Calculated properties

* (100)-oriented tetragonal In3Ga2Te3Se2 surface (I4/mmm), t_film = 4.2 Å: r2SCAN calculated band-gap energy 0.0 eV
* orthorhombic Nb-Cu-Sn compound NbCuSn (Pnma): PBEsol B_0 150 GPa
* orthorhombic tantalum ruthenium boride TaRuB (Pmma): LDA DOS within ~0.4 eV of E_F 0.515 states/eV per atom
* Th2S3-type titanium(III) oxide (Pnma), titanium-site hafnium (site 2 of 2), 1/16 substitution: r²SCAN+rVV10 ΔE_sub -0.3 eV
* Y2BiSbO8 (Cmmm), (010) surface, 3.6 Å film: HSE06 ionization potential (IP) 6.9 eV
* tetragonal niobium ruthenium germanide NbRu3Ge2 (P4/mmm), neutral vacancy on the germanium sublattice, 24-atom supercell: LAK DOS within ~0.4 eV of E_F 0.525 states/eV per atom
* monoclinic platinum tin niobium sulfide PtSnNb2S8 (Pm): r²SCAN+rVV10 DOS within ~0.4 eV of E_F 0.313 states/eV per atom
* YCoAl2 (Cmcm), (001) surface, 10.5 Å film: WC (remark: doubtful: it includes the strain energy of another functional's geometry) surface energy σ 1.8 J/m^2
* (110)-oriented orthorhombic hafnium copper carbide Hf3CuC surface (Cmcm), t_film = 9.5 Å: HSE06 (remark: doubtful: it includes the strain energy of another functional's geometry) surface energy σ 2.4 J/m^2
* perovskite Ti3AlC: r²SCAN-L DOS within ~0.4 eV of E_F 0.691 states/eV per atom
* orthorhombic yttrium nickel titanium germanide Y2Ni3TiGe4 (C222): rev-vdW-DF2 DOS within ~0.4 eV of E_F 0.522 states/eV per atom
* orthorhombic HfTiSi2O8 (Immm), neutral vacancy on the oxygen sublattice (next to 1 Hf, 1 Si and 1 Ti), vs. pure elements, 48 atoms/cell: r2SCAN (remark: doubtful) defect formation energy 5.8 eV
* (110)-oriented orthorhombic Co-Ga-Al compound CoGa2Al6 surface (Immm), t_film = 13.5 Å: PBEsol workfunction 4.2 eV
* rhombohedral Ru-Co-Ni compound RuCo2Ni (R3m): PBEsol V/N 11 Å³ per atom
* (110)-oriented orthorhombic indium copper oxide InCu3O2 surface (Cmce), t_film = 11.4 Å: GAM (remark: doubtful: it includes the strain energy of another functional's geometry) surface energy σ 0.4 J/m^2
* orthorhombic cadmium nickel fluoride CdNiF4 (Cmmm): PBEsol+U magnetic moment per atom 0.3 μB per atom
* tetragonal Hf-Ti-Ni compound Hf2TiNi (P4/mmm): r2SCAN DOS within ~0.2 eV of E_F 1.074 states/eV per atom, ⟨v_F⟩ 2.699 10⁵ m/s
* monoclinic Ag4TiSiTe6 (Cm): TASK calculated band-gap energy 0.6 eV
* hexagonal Hf-Fe-Pt compound Hf2Fe3Pt (P63/mmc), iron-site gold, 1/18 substitution: r2SCAN (remark: doubtful) DOS within ~0.4 eV of E_F 0.841 states/eV per atom, spin polarization around the Fermi energy -8.77 %, net magnetic moment of the simulation cell (spin only) 13.14 μ_B, highest spin magnetic moment among all atomic sites 2.632 μ_B
* hexagonal niobium diboride: HSE12s DOS within ~0.4 eV of E_F 0.284 states/eV per atom
* Nb4Mo (I4/m), (110) surface, 20.6 Å film: r2SCAN mean nearest-neighbour (NN) spacing 2.749 Å, slab thickness d between the centres of the outermost atoms 19.23 Å, minimum distance between any two atoms 2.583 Å
* (11-20)-oriented hexagonal Pd-Cu-Sn compound PdCu2Sn2 surface (P-6m2), t_film = 6.6 Å: SOGGA DOS within ~0.2 eV of E_F 0.474 states/eV per atom
* orthorhombic cesium copper bromide Cs4CuBr3 (Cmmm): MS1 (remark: doubtful) m_h* (harmonic average over directions) 7.474 m_0
* Ba-Ga-Al compound BaGa2Al4, (110) film, ~9 Å thick, indexed on the ordered crystal's axes: r2SCAN workfunction 3.9 eV
* rhombohedral lithium silver bismuth chloride LiAg2BiCl6 (R3), neutral antisite lithium on the silver sublattice (site 1 of 2), 30-atom supercell: DSH calculated largest gap near E_F 5.340 eV, calculated energy gap between occupied and unoccupied states 5.340 eV
* monoclinic barium strontium gallium fluoride BaSrGa2F10 (C2): M06-SX calculated band-gap energy 8.9 eV
* monoclinic Ta3Nb5C4N4 (Cm), nitrogen-site oxygen (site 4 of 4), 1/12 substitution: r2SCAN ΔE_sub -1.5 eV
* tetragonal scandium bismuth selenide Sc5Bi4Se (I4/mmm): HISS calculated band-gap energy 0.0 eV
* corundum-type In2O3 (R-3c): HSE06 calculated band-gap energy 2.8 eV [expt.: optical gap = 3.7 eV (corundum (α))]
* In7P6As (R3m): GFN1-xTB (tight binding) B_0 66 GPa
* indium antimonide, indium-site strontium, 1/16 substitution: vdW-DF calculated energy gap between occupied and unoccupied states 0.000 eV
* Ca-Au-Ga-Al compound CaAu2GaAl, (100) film, approximately 8 Å thick: r2SCAN DOS within ~0.2 eV of E_F 0.541 states/eV per atom